{"compound": "amorphous InGaZnO4 (cooled at 270 K/ps)", "system": "O atom (neighbours Zn at 1.93 Å (which has 4 O), Zn at 2.05 Å (4 O), In at 2.18 Å (6 O), In at 2.39 Å (6 O); 2.59 Å from the defect) at an O vacancy (charge 0; the missing O was bonded to 1 In, 1 Ga and 2 Zn; nearest metals Ga at 1.5 Å, Zn at 1.8 Å, In at 2.3 Å, Zn at 2.6 Å and Ga at 3.4 Å), 1 eV broadening, energy scale calibrated to ZnO's measured peak", "method": "LAK with a full core hole on r²SCAN geometries", "remark": "such values missed their lab check; a learned potential made the glass; the structure isn't a minimum in HSE06; includes a lasting rearrangement of the glass", "onset of the O K-edge absorption (where the cross-section reaches 0.25 Mb) [eV]": 531.15, "centroid of the O K-edge absorption (over 528 to 548 eV) [eV]": 538.42, "peak energy of the O K-edge absorption (1st of 3 peaks) [eV]": 532.9, "peak energy of the O K-edge absorption (2nd of 3 peaks) [eV]": 538.2, "peak energy of the O K-edge absorption (3rd of 3 peaks) [eV]": 541.3}
{"compound": "amorphous InGaZnO_x (In/Ga/Zn molar ratio 4/1/1)", "system": "mean spectrum of 8 random O atoms, pristine, quenched model 3, 1 eV broadening, energies calibrated against the measured ZnO peak", "method": "LAK with a full core hole on r²SCAN geometries", "remark": "such values missed their lab check; a learned potential made the glass", "onset of the O K-edge absorption (where the cross-section reaches 0.25 Mb) [eV]": 531.65, "centroid of the O K-edge absorption (over 528 to 548 eV) [eV]": 538.26, "peak energy of the O K-edge absorption (1st of 2 peaks) [eV]": 533.7, "peak energy of the O K-edge absorption (2nd of 2 peaks) [eV]": 537.2}
{"compound": "amorphous InGaZnO_x (In/Ga/Zn molar ratio 5/1/3)", "system": "O atom (neighbours Zn at 1.98 Å (which has 4 O), Zn at 1.98 Å (4 O), Zn at 2.00 Å (4 O), In at 2.16 Å (6 O)), pristine, quenched model 1, 1 eV broadening, energies calibrated against the measured ZnO peak", "method": "r²SCAN with half a core hole", "remark": "such values missed their lab check; a learned potential made the glass", "onset of the O K-edge absorption (where the cross-section reaches 0.25 Mb) [eV]": 531.62, "centroid of the O K-edge absorption (over 528 to 548 eV) [eV]": 538.73, "peak energy of the O K-edge absorption (1st of 2 peaks) [eV]": 534.5, "peak energy of the O K-edge absorption (2nd of 2 peaks) [eV]": 537.9}
{"compound": "amorphous InGaZnO_x (In/Ga/Zn molar ratio 2/1/2)", "system": "O atom (neighbours Zn at 1.96 Å (which has 4 O), In at 2.15 Å (5 O), In at 2.16 Å (6 O), In at 2.25 Å (6 O)), pristine, quenched model 4, 1 eV broadening, energies calibrated against the measured ZnO peak", "method": "r²SCAN with half a core hole", "remark": "such values missed their lab check; a learned potential made the glass", "onset of the O K-edge absorption (where the cross-section reaches 0.25 Mb) [eV]": 531.50, "centroid of the O K-edge absorption (over 528 to 548 eV) [eV]": 538.52, "peak energy of the O K-edge absorption (1st of 2 peaks) [eV]": 533.8, "peak energy of the O K-edge absorption (2nd of 2 peaks) [eV]": 538.3}
{"compound": "amorphous InGaZnO_x (In/Ga/Zn molar ratio 1/2/1)", "system": "O atom (neighbours Ga at 1.84 Å (which has 4 O), In at 2.14 Å (4 O), In at 2.26 Å (5 O)), pristine, quenched model 2, 1 eV broadening, energies calibrated against the measured ZnO peak", "method": "LAK with a full core hole on r²SCAN geometries", "remark": "such values missed their lab check; a learned potential made the glass", "onset of the O K-edge absorption (where the cross-section reaches 0.25 Mb) [eV]": 531.98, "centroid of the O K-edge absorption (over 528 to 548 eV) [eV]": 538.03, "peak energy of the O K-edge absorption (1st of 3 peaks) [eV]": 533.3, "peak energy of the O K-edge absorption (2nd of 3 peaks) [eV]": 536.3, "peak energy of the O K-edge absorption (3rd of 3 peaks) [eV]": 544.3}
{"compound": "amorphous InGaZnO_x (In/Ga/Zn molar ratio 1/1/2)", "system": "O atom (neighbours Ga at 1.84 Å (which has 5 O), Zn at 1.98 Å (4 O), In at 2.11 Å (5 O), In at 2.35 Å (6 O)), pristine, quenched model 3, 1 eV broadening, energies calibrated against the measured ZnO peak", "method": "r²SCAN with half a core hole", "remark": "such values missed their lab check; a learned potential made the glass", "onset of the O K-edge absorption (where the cross-section reaches 0.25 Mb) [eV]": 532.24, "centroid of the O K-edge absorption (over 528 to 548 eV) [eV]": 539.12, "peak energy of the O K-edge absorption (1st of 2 peaks) [eV]": 537.0, "peak energy of the O K-edge absorption (2nd of 2 peaks) [eV]": 541.4}
{"compound": "amorphous In-Zn-O with In:Zn = 1:1", "system": "O atom (neighbours Zn at 1.94 Å (which has 4 O), In at 2.13 Å (6 O), In at 2.14 Å (6 O), Zn at 2.18 Å (5 O)), pristine, quenched model 2, 1 eV broadening, energies calibrated against the measured ZnO peak", "method": "r²SCAN with half a core hole", "remark": "such values missed their lab check; a learned potential made the glass", "onset of the O K-edge absorption (where the cross-section reaches 0.25 Mb) [eV]": 531.28, "centroid of the O K-edge absorption (over 528 to 548 eV) [eV]": 538.44, "peak energy of the O K-edge absorption (1st of 2 peaks) [eV]": 533.3, "peak energy of the O K-edge absorption (2nd of 2 peaks) [eV]": 538.2}
{"compound": "amorphous InGaZnO_x (In/Ga/Zn molar ratio 10/1/1)", "system": "O atom (neighbours Zn at 1.93 Å (which has 4 O), In at 2.01 Å (4 O), In at 2.08 Å (6 O)), pristine, quenched model 4, 1 eV broadening, energies calibrated against the measured ZnO peak", "method": "r²SCAN with a full core hole", "remark": "such values missed their lab check; a learned potential made the glass", "onset of the O K-edge absorption (where the cross-section reaches 0.25 Mb) [eV]": 531.28, "centroid of the O K-edge absorption (over 528 to 548 eV) [eV]": 538.52, "peak energy of the O K-edge absorption (1st of 4 peaks) [eV]": 534.2, "peak energy of the O K-edge absorption (2nd of 4 peaks) [eV]": 535.4, "peak energy of the O K-edge absorption (3rd of 4 peaks) [eV]": 538.3, "peak energy of the O K-edge absorption (4th of 4 peaks) [eV]": 542.6}
{"compound": "amorphous InGaZnO_x (In/Ga/Zn molar ratio 3/1/2)", "system": "O atom (neighbours Ga at 1.85 Å (which has 5 O), Zn at 1.97 Å (4 O), Zn at 2.02 Å (4 O), In at 2.25 Å (4 O); 2.87 Å from the defect) at an O vacancy (charge 0; the missing O was bonded to 2 In and 1 Ga; nearest metals In at 1.5 Å, In at 1.6 Å, Ga at 2.9 Å, Ga at 3.1 Å and In at 3.4 Å), broadening width 1 eV, energies corrected to reproduce the experimental peak in ZnO", "method": "r²SCAN with half a core hole", "remark": "such values missed their lab check; a learned potential made the glass; it may ionize in a larger cell; includes a lasting rearrangement of the glass", "onset of the O K-edge absorption (where the cross-section reaches 0.25 Mb) [eV]": 531.84, "centroid of the O K-edge absorption (over 528 to 548 eV) [eV]": 539.25, "peak energy of the O K-edge absorption (1st of 3 peaks) [eV]": 535.9, "peak energy of the O K-edge absorption (2nd of 3 peaks) [eV]": 540.2, "peak energy of the O K-edge absorption (3rd of 3 peaks) [eV]": 543.1}
{"compound": "amorphous In-Ga-Zn oxide (In:Ga:Zn = 4:2:3)", "system": "O atom (neighbours Zn at 1.91 Å (which has 4 O), Zn at 2.05 Å (5 O), In at 2.13 Å (6 O)), defect-free, quenched sample 4, 1 eV broadening, energy scale calibrated to ZnO's measured peak", "method": "r²SCAN with a full core hole", "remark": "such values missed their lab check; a learned potential made the glass", "onset of the O K-edge absorption (where the cross-section reaches 0.25 Mb) [eV]": 531.21, "centroid of the O K-edge absorption (over 528 to 548 eV) [eV]": 538.48, "peak energy of the O K-edge absorption (the only peak) [eV]": 533.7}
{"compound": "amorphous InGaZnO_x (In/Ga/Zn molar ratio 1/3/6)", "system": "O atom (neighbours Ga at 1.90 Å (which has 4 O), Zn at 1.96 Å (3 O), Zn at 2.03 Å (5 O), Zn at 2.07 Å (3 O); 2.93 Å from the defect) at an O vacancy (charge 0; the missing O was bonded to 1 Ga and 3 Zn; nearest metals Ga at 1.6 Å, Zn at 1.6 Å, Zn at 1.9 Å, Zn at 2.5 Å and Zn at 3.3 Å), broadening width 1 eV, energies corrected to reproduce the experimental peak in ZnO", "method": "LAK with a full core hole on r²SCAN geometries", "remark": "such values missed their lab check; a learned potential made the glass", "onset of the O K-edge absorption (where the cross-section reaches 0.25 Mb) [eV]": 532.28, "centroid of the O K-edge absorption (over 528 to 548 eV) [eV]": 538.86, "peak energy of the O K-edge absorption (1st of 3 peaks) [eV]": 534.2, "peak energy of the O K-edge absorption (2nd of 3 peaks) [eV]": 537.6, "peak energy of the O K-edge absorption (3rd of 3 peaks) [eV]": 546.2}
{"compound": "amorphous In-Ga-O with In:Ga = 1:1", "system": "O atom (neighbours In at 2.07 Å (which has 5 O), In at 2.07 Å (6 O), In at 2.08 Å (6 O)), pristine, quenched model 2, 1 eV broadening, energies calibrated against the measured ZnO peak", "method": "LAK with a full core hole on r²SCAN geometries", "remark": "such values missed their lab check; a learned potential made the glass", "onset of the O K-edge absorption (where the cross-section reaches 0.25 Mb) [eV]": 531.30, "centroid of the O K-edge absorption (over 528 to 548 eV) [eV]": 538.27, "peak energy of the O K-edge absorption (1st of 3 peaks) [eV]": 532.7, "peak energy of the O K-edge absorption (2nd of 3 peaks) [eV]": 539.2, "peak energy of the O K-edge absorption (3rd of 3 peaks) [eV]": 545.6}
{"compound": "amorphous InGaZnO_x (In/Ga/Zn molar ratio 1/3/2)", "system": "mean spectrum of 32 random O atoms, defect-free, 1 eV broadening, energy axis calibrated against the measured ZnO peak", "method": "LAK with a full core hole on r²SCAN geometries", "remark": "such values missed their lab check; a learned potential made the glass", "onset of the O K-edge absorption (where the cross-section reaches 0.25 Mb) [eV]": 532.18, "centroid of the O K-edge absorption (over 528 to 548 eV) [eV]": 538.64, "peak energy of the O K-edge absorption (the only peak) [eV]": 534.7}
{"compound": "amorphous InGaZnO_x (In/Ga/Zn molar ratio 5/1/6)", "system": "O atom (neighbours Zn at 1.96 Å (which has 4 O), Zn at 1.99 Å (5 O), Zn at 2.07 Å (4 O), In at 2.18 Å (5 O)), pristine, quenched model 4, 1 eV broadening, energies calibrated against the measured ZnO peak", "method": "r²SCAN with half a core hole", "remark": "such values missed their lab check; a learned potential made the glass", "onset of the O K-edge absorption (where the cross-section reaches 0.25 Mb) [eV]": 531.61, "centroid of the O K-edge absorption (over 528 to 548 eV) [eV]": 538.83, "peak energy of the O K-edge absorption (1st of 3 peaks) [eV]": 535.6, "peak energy of the O K-edge absorption (2nd of 3 peaks) [eV]": 541.1, "peak energy of the O K-edge absorption (3rd of 3 peaks) [eV]": 545.9}
{"compound": "amorphous form of In2O3", "system": "O atom (neighbours In at 2.08 Å (which has 5 O), In at 2.18 Å (6 O), In at 2.20 Å (5 O)), pristine, quenched model 1, 1 eV broadening, energies calibrated against the measured ZnO peak", "method": "r²SCAN with a full core hole", "remark": "such values missed their lab check; a learned potential made the glass", "onset of the O K-edge absorption (where the cross-section reaches 0.25 Mb) [eV]": 531.30, "centroid of the O K-edge absorption (over 528 to 548 eV) [eV]": 538.12, "peak energy of the O K-edge absorption (1st of 2 peaks) [eV]": 533.1, "peak energy of the O K-edge absorption (2nd of 2 peaks) [eV]": 538.5}
{"compound": "amorphous In-Ga-O with In:Ga = 3:1", "system": "O atom (neighbours Ga at 1.84 Å (which has 4 O), Ga at 1.87 Å (5 O), In at 2.22 Å (6 O)), pristine, quenched model 4, 1 eV broadening, energies calibrated against the measured ZnO peak", "method": "r²SCAN with half a core hole", "remark": "such values missed their lab check; a learned potential made the glass", "onset of the O K-edge absorption (where the cross-section reaches 0.25 Mb) [eV]": 532.08, "centroid of the O K-edge absorption (over 528 to 548 eV) [eV]": 539.02, "peak energy of the O K-edge absorption (1st of 3 peaks) [eV]": 534.0, "peak energy of the O K-edge absorption (2nd of 3 peaks) [eV]": 536.7, "peak energy of the O K-edge absorption (3rd of 3 peaks) [eV]": 540.8}